Computed values

low-cristobalite SiO2 (101) facet terminated by single silanols at 4.9/nm², Hf atom (in C8H19HfN2O2; bonded to 2 N and 2 O, and to 2 O of the surface) of the adsorbed product of the step O-Hf(NEtMe)3* + AcOH → O-Hf(NEtMe)2(OAc)* + HNEtMe (earlier: Hf(NEtMe)4 binds at O-H and loses NEtMe as HNEtMe), coverage 0.61 per nm² by r²SCAN+rVV10 (remark: the product may have lower forms) => shortest Hf-N bond distance 2.01 Å, maximum Hf–N bond length 2.02 Å, shortest Hf-O bond distance 2.22 Å, maximum Hf–O bond length 2.27 Å, shortest adsorbate–surface Hf–O distance 1.99 Å, longest Hf–O bond length to the surface 2.54 Å